First-principles data

monolayer PtSe2 on Cr(110) by r2SCAN+rVV10 with HSE06 band edges (remark: the sheet didn't stay whole; this method failed a lab check: a barrier's change between two contacts, against spectra) => electron barrier 1.268 eV, hole barrier 0.473 eV
Fm-3m ZrC(100) on P-4m2 AlInP2(100) [zincblende (110)] by r2SCAN+rVV10 with HSE06 band edges (remark: this method failed a lab check: a barrier's change between two metals on one substrate) => electron barrier 0.34 eV, hole barrier 1.84 eV
CdAs2(110) (I4_122)/Sn2S3(001) (Pnma) by r2SCAN+rVV10 => work of separation 0.32 J/m², shortest distance across 2.66 Å, interface dipole 0.00 eV
Ti5Si3 on InGaP2(110) by r2SCAN with HSE06 band edges (remark: this method failed a lab check: a barrier's change between two contacts on one III–V crystal; this method failed a lab check: a barrier's change between two nitrides or other such compounds on Si or Ge) => electron barrier 0.79 eV, hole barrier 0.95 eV
Sb2Te3/BiOI vdW heterojunction by r2SCAN+rVV10 with HSE06 band edges => electron barrier from the lower sheet into the upper 0.356 eV
Pmc21 AlGaN2(010) [wurtzite (10-10)] on P2/c ScTaO4(010) by r2SCAN+rVV10 => work of separation 1.86 J/m², shortest distance across 1.98 Å, interface dipole 0.46 eV
β-Al1.25In0.5Ga0.25O3/β-(Al0.375Ga0.625)2O3 grown on β-Ga2O3(−201) by a dielectric-dependent hybrid + SOC => electron barrier from the first layer into the second -0.041 eV, theoretical first layer's gap 5.586 eV, theoretical second layer's gap 5.731 eV
fluorite-structured CdF2(111) covered by NiAl(110) by r2SCAN+rVV10 (remark: this method failed its lab check) => work of separation 1.07 J/m², work of adhesion (at most twice the metal's surface energy) 1.07 J/m², contact angle 118 degrees
F-43m ZnTe(110) on Pm-3m CsCl(110) by r2SCAN+rVV10 => work of separation 0.21 J/m², shortest distance across 3.91 Å, interface dipole 0.26 eV
IrO2(110) (P4_2/mnm)/SrN6(011) (Fddd) contact by r2SCAN+rVV10 with HSE06 band edges (remark: this method failed a lab check: a barrier's change between two metals on one substrate) => electron barrier 3.30 eV, hole barrier 1.62 eV
ZrNi on Ga2AsSb(001) by r2SCAN meta-GGA => interface energy -0.06 J/m²
Ga_Ge substitutional impurity at the NiGe(010)∥Ge(001) interface, sheet concentration of 1.55×10¹⁴ atoms/cm² by HSE06 hybrid DFT (remark: an idealized interface; the same calculation in r2SCAN failed its lab check) => electron barrier 0.64 eV, hole barrier 0.11 eV
amorphous Al0.8Si0.2O0.97N0.42 on 4H-SiC by r2SCAN with hybrid band edges (remark: a learned potential made the glass) => hole barrier 1.518 eV
La(0001) (P6_3/mmc)/Ta2O5(110) (C2/c) contact by r2SCAN+rVV10 with HSE06 band edges (remark: this method failed a lab check: a barrier's change between two metals on one substrate) => electron barrier 0.64 eV, hole barrier 4.05 eV
Cu(100) (Fm-3m)/PbTiO3(100) (P4mm) contact by r2SCAN+rVV10 with HSE06 band edges (remark: this method failed a lab check: a barrier's change between two metals on one substrate) => electron barrier 0.42 eV, hole barrier 2.44 eV
WSe2(0001) (P6_3/mmc)/AlGaN2(100) (Pmc2_1) [wurtzite (11-20)] by r2SCAN+rVV10 => work of separation 0.38 J/m², shortest distance across 3.15 Å, interface dipole -0.30 eV